At the DFT (PBEsol) level, BaPtZn2Sn [I4mm] shows a basal-plane ρλ of 16.80 10⁻¹⁶ Ω m², a ρλ along the c-axis of 23.70 10⁻¹⁶ Ω m², a VRH Poisson's ratio of 0.368, a longitudinal sound speed in the polycrystalline material of 3.366 km/s, a transverse wave speed cT in a polycrystalline solid of 1.540 km/s and a Debye temperature from elastic wave velocities of 182.8 K.
At the r2SCAN meta-GGA level, Cu3Ag [I4/mmm] shows a basal-plane ρλ of 7.404 10⁻¹⁶ Ω m² and a ρλ along the c-axis of 7.245 10⁻¹⁶ Ω m².
At the DFT (PBEsol) level, Mo2Ru [I4/mmm] shows a basal-plane ρλ of 4.434 10⁻¹⁶ Ω m² and a ρλ along the c-axis of 6.164 10⁻¹⁶ Ω m².
According to DFT (PBEsol), La2PtZnSi2 [P-6m2] has a basal-plane ρλ of 16.04 10⁻¹⁶ Ω m², a VRH Poisson's ratio of 0.296, a longitudinal sound speed in the polycrystalline material of 4.471 km/s, a transverse wave speed cT in a polycrystalline solid of 2.406 km/s and a Debye temperature from elastic wave velocities of 286.2 K.